Computed values

Task: estimate the r2SCAN+D4, from the Fermi surface result for ZrLiSb [P4/nmm].
Answer: ⟨ħω_p⟩ 2.64 eV

Q: What does r2SCAN+U, quasi-harmonic to first order give for MnNiF6 [R-3]?
A: The αV/3 (300 K, r2SCAN+U) is 19.7 ppm/K, the thermodynamic Grüneisen parameter at 300 K from r2SCAN with a Hubbard U correction is 0.68, the (∂p/∂T)_V (300 K, r2SCAN+U) is 1.93 MPa/K, the αa(300 K) from r2SCAN+U is 27.4 ppm/K, the lattice thermal expansion coefficient (1/b)(db/dT) at 300 K from r2SCAN with a Hubbard U correction is 27.4 ppm/K and the r2SCAN+U CTE along c at 300 K is 4.3 ppm/K.

Task: estimate the PBEsol result for half-Heusler SnPdTi [F-43m] (temperature: 300).
Answer: lattice thermal conductivity along the most conductive direction at 300 K from the Boltzmann transport equation with PBEsol 15.87 W/m-K, average lattice thermal conductivity of the isotopically pure crystal at 300 K (BTE, PBEsol) 16.55 W/m-K, 4ph share of the total scattering rate of heat-carrying phonons in a PBEsol phonon BTE calculation at 300 K 5.1 %, MFP above which phonons contribute half of κL at 300 K from the Boltzmann transport equation with PBEsol 98.4 nm, a-axis lattice thermal conductivity at 300 K (BTE, PBEsol) 15.87 W/m-K and κL along b at 300 K (BTE, PBEsol) 15.87 W/m-K

Q: What does r2SCAN+rVV10 give for As2OS2 [P-1]?
A: The enthalpy of formation is -0.48 eV/atom.